DFT results

* clean α-Al2O3(0001) surface, surface Al atom (bonded to 3 O, and to Cl of the adsorbate; 0.3 Å above the adsorbate-free surface's top heavy atom) beside reacted GeCl4 (split into Cl3Ge (on Al and O) and Cl (on Al)), adsorbed at a surface density of 0.73 × 10¹⁴ per cm²: PBEsol ΔSCF on r2SCAN+rVV10 geometries (remark: its lab check passed, but had no case like this; its calibration, in a metal, may not carry over; other products may be lower) Al 2p3/2 core-electron binding energy (CEBE) from the adsorbate-free substrate's vacuum level on a scale anchored to one measured line 78.74 eV